Simulation summary

1. IGZO (space group P2/m), technetium atom occupying a gallium lattice site, Ga and Zn ordered in rows, charge +1, spin 3/2, about Cs symmetry, nucleus: Ga with 4 O at 1.88 to 1.91 Å, 3.2 Å from the atom with the most spin: PBEsol on HSE06 geometries (remark: the isotropic part lacks core polarization) isotropic hyperfine parameter a(⁶⁹Ga) 51.8 MHz, dipolar hyperfine coupling T(⁶⁹Ga) (A∥ = A_iso + 2T) 1.64 MHz
2. oxidation of the Si-H bond in the SiGeSn cluster model Si(SiH3)(SnH3)(OH)-H by aqueous peracetic acid, microsolvated by 3 additional H2O, c(etchant) = 1 mol/L, oxidation in multiple steps: ωB97M-V/C-PCM//B3LYP-D4 (remark: this method missed its lab check; the change with temperature is unreliable) log10 of the pseudo-first-order Eyring rate constant per bond in s⁻¹ at 80 °C and 1 mol/L etchant -4.8
3. Cl on N's site beside Cl on N's site in free-standing monolayer h-BN: r2SCAN+rVV10 (remark: not checked against measurements) E_b (neutral pair from neutral constituents, positive if bound) 1.50 eV
4. Al2O3 on Al0.25Ga0.75N(0001), Ga atom (bonded to 4 N at 1.92 to 1.97 Å; 3.7 Å from the defect's centre; 4.1 Å into the Al0.25Ga0.75N from the interface at the N face (000-1) of Al0.25Ga0.75N) at interstitial H (charge -1; 4.8 Å into the Al0.25Ga0.75N from the interface at the N face (000-1) of Al0.25Ga0.75N) in a stack: r2SCAN ΔSCF on HSE06 geometries (remark: atoms' shifts narrowly missed their lab check; one small model of the interface; the glass has partly ordered) E_B(Ga 2p, with defect) − E_B(Ga 2p, same atom without defect) -0.45 eV
5. Dy2O3 (space group Ia-3), Br on O's site: DD-RSH-CAM (remark: a lower state may be missing; a further charge may be stable; this method missed its lab check) q_max (stable charge states) 1 e, lowest stable net charge -1 e
6. a-In–Ga–Zn–O with cation ratio In:Ga:Zn = 10:1:1, In atom (bonded to 5 O; 2.84 Å from the defect) at interstitial H (charge +1; as a hydroxyl; nearest metals In at 2.5 Å, In at 2.6 Å, In at 2.6 Å, In at 2.8 Å and In at 3.1 Å): r2SCAN (remark: not checked against measurements; a learned potential made the glass; includes a lasting rearrangement of the glass; without the cell's charged background, about 0.2 eV higher per unit of positive charge; with the core hole its sign may differ) initial-state ΔBE(In 1s) vs. the In mean in the defect-free film 0.28 eV, initial-state In 1s core-level shift (CLS) from the same atom's binding energy in the pristine structure 0.02 eV
7. the Zr adatom on Si-terminated C49 ZrSi2(110), top atoms shifted to the lowest form found in the cut's own cell: RPBE (remark: the same calculation in r2SCAN missed its lab check on pure metals' adatoms; its lowest form is Si vacancy plus Zr on Si's site plus 2 × Si adatom; a lower path may exist; may include the magnetism of the slab's underside; this form of the face wouldn't be stable in equilibrium) energy difference ΔE (saddle point minus unreconstructed defect) for the path across [001] 1.81 eV
8. fluorinated α-phase Al2O3(1-102), 8.2 terminal and 8.2 bridging fluorine atoms per square nanometre, recoil ejection of AlF from the surface, 15.79 eV recoil of AlF as a whole along the outward surface normal, with 3 Al-O and 2 Al-F bonds to the surface and Al 1.57 Å below the highest atom, 1.22 nm² cell, 0 K, single trajectory: r2SCAN molecular dynamics backward pull on the AlF unit 6.67 fs into the trajectory 3.40 eV/Å, backward pull on the AlF unit 13.58 fs into the trajectory 4.48 eV/Å, backward pull on the AlF unit 21.04 fs into the trajectory 4.34 eV/Å, backward pull on the AlF unit 28.03 fs into the trajectory 3.81 eV/Å, backward pull on the AlF unit 37.32 fs into the trajectory 3.43 eV/Å, backward pull on the AlF unit 47.78 fs into the trajectory 1.84 eV/Å